DFT results

A neutral V_Ge center (next to 2 Ge and 2 Sn) in Sn2Ge3 in No. 80 (periodic cell with 30 atoms) was studied in r²SCAN, where its DOS within ~0.4 eV of EF equals 0.186 states/eV per atom.
A neutral B_i center in SnAgMg in No. 139 (periodic cell with 30 atoms) was studied in mBEEF, where its DOS within ~0.4 eV of EF equals 0.350 states/eV per atom.
Within GGA-PBEsol, Fe3MnNi4 in No. 139 is found to have a DOS within ~0.4 eV of EF of 1.097 states/eV per atom, a degree of spin polarisation around EF of 6.33 %, a largest on-site spin moment of 2.550 μ_B, an E_MCA (positive: easy axis, negative: easy plane) of 0.055 meV per atom, a uniaxial magnetocrystalline anisotropy constant Ku (positive for easy axis) of 0.815 MJ/m³ and a M_orb for the most magnetic atomic species of 0.017 μ_B.
Within TM, Cu3Au-type InPt3 is found to have a DOS within ~0.4 eV of EF of 0.679 states/eV per atom.
Within r²SCAN, Bi4Co2Sc5Zr4Hf3 in No. 38 is found to have a DOS within ~0.4 eV of EF of 0.752 states/eV per atom and a ΔH_mix relative to Hf4Zr2CoBi2 (Amm2) and Zr2Sc4CoBi2 (Amm2) of 37.55 meV per atom.
A neutral Nb_Zr center in Nb2ZrN3 in No. 187 (periodic cell with 48 atoms) was studied in optB88-vdW, where its DOS within ~0.4 eV of EF equals 0.304 states/eV per atom.
Within rVV10, a Te_I center in ZrIBr2 in No. 40 (1/8 substitution) is found to have a DOS within ~0.4 eV of EF of 0.439 states/eV per atom.
La6CN2O3 in No. 12 was studied in HSE, where its DOS within ~0.4 eV of EF equals 0.198 states/eV per atom, its VRH shear modulus G equals 69.33 GPa, its polycrystalline Young's modulus (Hill) equals 175.9 GPa and its Hill-averaged Poisson ratio equals 0.269.
SmLaN2 in No. 123 was studied in DFT-LDA, where its DOS within ~0.4 eV of EF equals 2.277 states/eV per atom, its degree of spin polarisation around EF equals 91.67 % and its largest on-site spin moment equals 5.217 μ_B.
L12-ordered CuAu3 was studied in optPBE-vdW, where its DOS within ~0.4 eV of EF equals 0.291 states/eV per atom.
A neutral Hf_Mn center in GaMn3Hf2 in No. 166 (periodic cell with 24 atoms) was studied in GGA-PBEsol, where its DOS within ~0.4 eV of EF equals 0.959 states/eV per atom.
A neutral Xe_i center in CsTe2O6 in No. 227 (periodic cell with 36 atoms) was studied in TM (remark: doubtful: the cells may differ in a second way, such as a distortion that only some of them made, so their differences needn't come from the stated change), where its DOS within ~0.4 eV of EF equals 0.014 states/eV per atom.